Computed values

[r2SCAN+rVV10] monoclinic Rb₂VSe₃ (space group C2/m): density-of-states mass of conduction electrons = 3.1 m0, conduction-band effective DOS at room temperature = 1.4e+20 per cm³, energy of the next same-spin conduction band above the lowest conduction band = 0.04 eV, mh = 5.5 m0, hole DOS mass mdh = 8.4 m0, effective density of states in the valence band at room temperature = 6.1e+20 per cm³
[r2SCAN+rVV10] monoclinic Ca₃Ce₂ThAs₆ (space group C2/m): density-of-states mass of conduction electrons = 25 m0, conduction-band effective DOS at room temperature = 3.1e+21 per cm³, E_CB2 − E_CB1 = 0.00 eV, mh = 1.2 m0, hole DOS mass mdh = 1.8 m0, effective density of states in the valence band at room temperature = 6.1e+19 per cm³
[r²SCAN] monoclinic RbPrBeF₆ (space group P2₁/m): density-of-states mass of conduction electrons = 0.83 m0, conduction-band effective DOS at room temperature = 1.9e+19 per cm³, E_CB2 − E_CB1 = 0.19 eV, mh = 14 m0, hole DOS mass mdh = 9.5 m0, effective density of states in the valence band at room temperature = 7.4e+20 per cm³
[r2SCAN+rVV10] C10H8N2S2 (space group P21/c): density-of-states mass of conduction electrons = 3.5 m0, conduction-band effective DOS at room temperature = 1.7e+20 per cm³, E_CB2 − E_CB1 = 0.00 eV, mh = 1.7 m0, hole DOS mass mdh = 3.0 m0, effective density of states in the valence band at room temperature = 1.3e+20 per cm³